Compound & Symmetry & Case & Method & Remark & Result \\
\hline
Cd2MgSSe2 & Immm & - & HSE06 hybrid DFT & - & theoretical minimum direct band gap 1.328 eV \\
AlNbCN & P3m1 & (11-20) surface, 6.4 Å film & HSE06 hybrid DFT & doubtful: it includes the strain energy of another functional's geometry & surface energy γ 1.48 J m⁻² \\
Ti2VC3 & I4/mmm & N substituting for C (next to 5 Ti and 1 V), 16.7% N & r2SCAN+rVV10 & - & DOS within ~0.4 eV of E_F 0.385 states/eV per atom \\
HfPtNiZn & F-43m & - & HSE06 hybrid DFT & - & heat of formation -0.72 eV/atom \\
AsRuTe & P2_1/c & (001) slab, 8.8 Å thin film & r2SCAN meta-GGA & - & ⟨d_NN⟩ 2.448 angstrom; slab thickness between the outermost nuclei 7.280 angstrom; smallest interatomic separation 2.325 angstrom \\
Ga5Ge & Cmmm & - & DFT (PBEsol) & - & compression modulus 62 GPa \\
cubic F6FeZr & - & - & r2SCAN+rVV10 & doubtful: the run may have ended in a false, metastable or unconverged electronic or spin state & DOS within ~0.4 eV of E_F 0.502 states/eV per atom; spin polarisation in the vicinity of the Fermi level -100 % \\
Cr3GaSe8Zn2 & R-3m & neutral Zn vacancy defect, supercell of 28 atoms & DFT-LDA & not the ground state; doubtful: the moment doesn't fit the electron count, so bands are partly filled on this k-mesh & net spin magnetization integrated over the cell 16.25 μ_B; highest spin magnetic moment among all atomic sites 3.218 μ_B \\
AlCoIr2 & P3m1 & (11-20) slab, 4.1 Å thin film & r2SCAN meta-GGA & doubtful & surface energy γ 2.47 J m⁻² \\
A15 IrNb3 & - & Al atom occupying a Nb lattice site, 1 of 24 replaced & DFT (PBEsol) & - & DOS within ~0.4 eV of E_F 0.730 states/eV per atom \\
Ti2Ir3Sn2 & R3m & (11-20) surface, 4.4 Å film & DFT (PBEsol) & - & theoretical E_g 0.00 eV \\
HfNb2TiO8 & Imm2 & (100) surface, 10.1 Å film & SCAN+rVV10 & - & DOS within ~0.2 eV of E_F 0.432 states/eV per atom \\